Q: What does ωB97M-V//r2SCAN+rVV10 give for the reaction Cl* + Hf(MeCp)2Me(OMe) → Me* + Hf(MeCp)2Cl(OMe) (Hf(MeCp)2Me(OMe) = methoxo(methyl)bis(methylcyclopentadienyl)hafnium) on chlorinated monoclinic HfO2(-111), with 2.3 terminal Cl and 6.9 bridging Cl per nm² (1.31 nm² cell) (remark: r2SCAN+rVV10 missed its lab check on barriers; includes the strain of a crowded layer)?
A: The activation barrier (from the adsorbed state) is 1.63 eV and the transition-state energy (relative to the separated reactants) is 0.74 eV.

Task: estimate the rev-vdW-DF2//r2SCAN+rVV10 result for the reaction Cu(dmap)2 → Cu(dmap)* + dmap* (Cu(dmap)2 = bis(1-dimethylamino-2-propoxo)copper) at a full inhibitor layer of aniline (bound by aniline → C6H6N* + ½ H2; 4.5 per nm²) on bare TiN(100) (1.78 nm² cell) (remark: not checked against measurements; a surface atom is drawn up, over an unknown barrier; from a constrained structure, not a true saddle; its electronic state is in doubt).
Answer: activation barrier (from the adsorbed state) 4.87 eV